DFT results

Calculations on Sn2SSeTe2 (space group Pm) with LDA yield a DOS within ~0.2 eV of EF of 0.325 states/eV per atom. With AM05, we obtain for LaYPtRh (space group Amm2, No. 38) a V/N of 22.2 A^3/atom. With r2SCAN+rVV10, we obtain for ScGe2SbSeS4 (space group Cm, No. 8) a V/N of 23.2 A^3/atom. With PBEsol, we obtain for GaAlNP (space group P-4m2, No. 115) a DOS within ~0.2 eV of EF of 0.094 states/eV per atom, a G_Hill of 63.09 GPa, a Young's modulus E in the Hill approximation of 161.5 GPa, a stiffness matrix element C11 of 212.2 GPa, a stiffness matrix element C12 of 62.72 GPa and a stiffness matrix element C13 of 95.45 GPa. With HSE06@PBE, we obtain for NaTaN2 (space group R-3m) (at 2.5 GPa) a computed band gap of 2.32 eV. With HSE06, we obtain for Hf2NbCN (space group R3m) a computed band gap of 0.00 eV. Calculations on Mn4FeGa (space group C2/m) with HSE06 yield a computed band gap of 0.00 eV. With PET-OMat-S (machine-learned potential), we obtain for TaNb3C2N2 (space group P-6m2) a G_Hill of 148.6 GPa, a Young's modulus E in the Hill approximation of 382.6 GPa, a stiffness matrix element C11 of 519.5 GPa, a stiffness matrix element C12 of 190.2 GPa, a stiffness matrix element C13 of 185.8 GPa and a stiffness matrix element C33 of 538.8 GPa. Calculations on CuAgMnSnSe4 (space group I-4) with PET-OMat-S (machine-learned potential) yield a V/N of 25.8 A^3/atom. With r2SCAN, we obtain for Nb4V2Mo3 (space group P-3m1) a ρ_calc of 8.723 g/cm^3, an average nearest-neighbour interatomic distance of 2.676 Å, a unit-cell edge length a of 4.526 Å, a cell length c of 8.168 Å and an average distance from the V site to its 8 nearest neighbors of 2.748 Å. With HSE06, we obtain for Mg3Sc3Pt2 (space group P-62m, No. 189) a V/N of 20.5 A^3/atom. Calculations on V2RhC (space group P63/mmc, No. 194) with PBEsol+DMFT yield a maximum long-time d-shell magnetic moment in the paramagnetic phase of 0.139 μ_B, a max. d-shell μ_inst of 1.770 μ_B and a quasi-particle mass in units of the bare band mass of 1.190.